Simulation summary

monoclinic ordered Hf0.5Zr0.5TaSe4 (Cm), antimony substitutional on selenium (Sb_Se) (site 6 of 8), on 1 of 16 sublattice sites by PET-MAD-S 1.6 (machine-learned potential) (remark: doubtful: it includes the strain energy of another functional's geometry) → substitution energy E_sub 1.89 eV
triclinic AgBr3Cl3CsRu (P1) by PET-OMat-S (machine-learned potential) → shear modulus (VRH average) 3.16 GPa, Hill-averaged Young's modulus 8.55 GPa, maximum zone-centre phonon frequency ω_max of the modelled cell 296.2 cm-1, enthalpy of mixing ΔH_mix from the P312 end members CsAgRuCl6 and CsAgRuBr6 -1.668 meV atom⁻¹, Poisson's ratio (Hill) 0.354, longitudinal sound speed in the polycrystalline material 1.998 km s⁻¹